First-principles data

an unsupported (001) nanosheet of 6 cation layers taken from the Pbcn polymorph of GeO2 (isostructural with α-PbO2) (orientation referred to a 4.3 Å × 5.3 Å × 4.8 Å cell, 2×1 periodic cell, after adsorption of 2 H2O per 46 Å² on each face) was studied in r2SCAN+rVV10 (remark: this method missed its lab check), where its surface energy γ (mean of both faces, relative to the crystal and free H2O at 0 K) equals 0.60 J/m^2 and its total-energy change on adsorption per H2O added to the pristine slab (negative if stabilizing) equals -1.602 eV.

Within HSE06, a defect pair of a N substitutional on As and a Sn substitutional on Ga in cubic gallium(III) arsenide (charge 0, spin 1/2, about C3v symmetry, nucleus: As with 4 Ga at 2.46 Å, 8.27 Å from the atom with the most spin, mean of 3 alike) (remark: the isotropic part lacks core polarization; in a test radical the isotropic part was over 25% off the all-electron value) is found to have a ⁷⁵As principal hyperfine coupling constant of smallest magnitude of 49.9 MHz, an intermediate-magnitude principal value of the ⁷⁵As hyperfine tensor of 51.2 MHz and an arsenic-75 hyperfine tensor eigenvalue with the largest absolute value of 65.3 MHz.

Within optB88-vdW//rev-vdW-DF2, the CH3CH2OH adsorbate on the Ir(111) slab with a pre-existing adlayer of 1.9 Cp rings/nm² (periodic surface cell of 1.61 square nanometres) (remark: the same calculation in rev-vdW-DF2 missed its lab check on clean surfaces; the layer has a lower arrangement that the search missed; the clean surface's cell may differ in width; it binds differently on the clean surface) is found to have a coverage-induced change in adsorption energy from the clean surface (positive if weaker) of 0.07 eV.

Within harmonic transition-state theory on r2SCAN+rVV10//rev-vdW-DF2, the reaction Al(iPr-amd)(CH3)* → Al(iPr-amd)* + CH3* on Al-terminated NiAl(100) (iPr-amd: N,N'-diisopropylacetamidinate) (remark: the same calculation in rev-vdW-DF2 missed its lab check on barriers; a much lower path may exist) is found to have a log10(kf/s⁻¹) at 200 °C of 1.2, a log10(kf/s⁻¹) at 300 °C of 3.7, a log10(kf/s⁻¹) at 400 °C of 5.4 and a log10(k_rev/s⁻¹) at 300 °C, per site at unit coverages of 2.9.

Within r2SCAN, a Zn atom (with a share of the trapped electrons; neighbours O at 1.95, 2.00 and 2.27 Å; nearest metal Ga at 2.35 Å; 2.57 Å from the defect) at interstitial H (charge -1; as a hydroxyl; nearest metals Zn at 2.6 Å, In at 2.7 Å, Ga at 3.4 Å, Ga at 3.5 Å and Zn at 3.6 Å) in low-density a-InGaZnO4 model with ρ = 5.24 g·cm⁻³ (remark: such values missed their lab check; a learned potential made the glass; metals trap two of the electrons, and in HSE06 such forms are almost never as stable as charge +1; includes a lasting rearrangement of the glass) is found to have a zinc-67 quadrupolar coupling C_Q of -29.3 MHz and an EFG asymmetry parameter η of 0.89.

Within HSE06 ΔSCF on r2SCAN geometries, an In atom (neighbours O at 2.08, 2.10, 2.26, 2.30 and 2.61 Å; H at 1.83 Å; nearest metal In at 3.44 Å; 1.83 Å from the defect) at interstitial H (charge -1; as H on metal; nearest metals In at 1.8 Å, In at 1.9 Å, Zn at 3.0 Å, In at 3.2 Å and Ga at 3.2 Å) in non-crystalline In–Ga–Zn oxide with [In]:[Ga]:[Zn] = 3:2:1 (remark: not checked against measurements; a learned potential made the glass; usually not the lowest form at this charge; includes a lasting rearrangement of the glass; without the cell's charged background, about 0.2 eV higher per unit of positive charge) is found to have an In 3d core-level shift (CLS) from the mean In binding energy in the pristine film of 0.14 eV.

A S substitutional on O in ordered Hf0.5Zr0.5O2 (Pc) (on the O sublattice with 2 Hf and 2 Zr neighbours, average bond length 2.19 Å, total magnetization 0 μB for q = +6 and 1 μB for q = +5) was studied in DD-r2SCAN (remark: it has rearranged away from the named sites; one charge is never the lowest (negative U); an unsure charge correction; a lower structure may be missing; such values missed their lab check), where its E_rel (q = +6, from the q = +5 geometry) equals 2.61 eV, its Huang-Rhys parameter for charge state +6, from the relaxed geometry of charge state +5 equals 43, its effective mode energy in charge state +6, one-dimensional +6/+5 configuration coordinate equals 58 meV, its E_rel (q = +5, from the q = +6 geometry) equals 1.62 eV, its Huang-Rhys parameter for charge state +5, from the relaxed geometry of charge state +6 equals 49 and its effective mode energy in charge state +5, one-dimensional +6/+5 configuration coordinate equals 29 meV.

Within PBEsol ΔSCF on r2SCAN+rVV10 geometries, a C atom (in C5H7O2; bonded to H and 2 C) of reacted acetylacetone (enol) (split into C5H7O2 (on In) and H (on O)) on hydroxylated bixbyite In2O3(111), with 3.4 bridging OH per nm² (coverage 0.56 per nm²) (remark: other products may be lower) is found to have a binding energy Eb of the carbon 1s level with respect to the vacuum level of the surface without adsorbates (calibrated to one measured line) of 288.72 eV.

Cl on C's site next to Sc on Si's site in 4H-SiC (P63mc) (4H polytype, charge +1, spin 1/2, on the quasi-cubic site of C and the quasi-cubic site of Si, about Cs symmetry, nucleus: Si with 4 C at 1.87 to 1.90 Å, 3.15 Å from the atom with the most spin, mean of 2 alike) was studied in HSE06, where its ∫(ρ↑ − ρ↓) dV over the atom's Voronoi cell equals 0.018 electrons, its net s-electron spin within the atom's projector augmented-wave sphere equals 0.003 electrons, its PAW-sphere p spin population of the atom equals 0.003 electrons and its integrated d spin density inside the atomic PAW sphere equals 0.003 electrons.

The reaction O-H* + O-SiHMe(OEt)* → (O)2SiHMe* + EtOH (later ligand exchange; following O-H* + SiHMe(OEt)2 → O-SiHMe(OEt)* + EtOH; the grafted Si is bonded to one O of the surface) on amorphous SiO2 with 4.1 × 10¹⁴ OH groups/cm² (computational cell spanning 1.45 nm^2) was studied in r2SCAN+rVV10 (remark: one patch of a glass that a learned potential made; the reference surface relaxed to a lower form), where its saddle-point imaginary-mode frequency (lower bound) equals 257 cm⁻¹.

An O atom (bonded to 4 Ga at 1.94 to 2.01 Å) in amorphous In-Ga-Zn oxide (In:Ga:Zn = 1:4:1) (defect-free, quenched sample 7) was studied in HSE06 on r2SCAN geometries (remark: such values missed their lab check; a learned potential made the glass), where its oxygen-17 quadrupolar coupling C_Q equals -1.57 MHz.

A Ta substitutional on Al in zincblende aluminium arsenide (charge state +2) was studied in PBEsol (remark: from a small supercell, whose images affect the defect strongly), where its distance between Ta and its 4 nearest As neighbours equals 2.47 angstrom and its longitudinal force constant ΦL(Ta–As) for the 4 As atoms nearest to Ta equals 10.1 eV/Å².